First-principles data

We ran DFT (PBEsol) on a SrTiO<sub>3</sub>/CaHfO<sub>3</sub> superlattice (perovskite structure, (110) orientation) (period of 1 + 1 cation planes, relaxed to zero stress) (remark: not checked against measurements) and found that its energy relative to 0.5 perovskite SrTiO3 + 0.5 perovskite CaHfO3 is 94.0 meV per formula unit.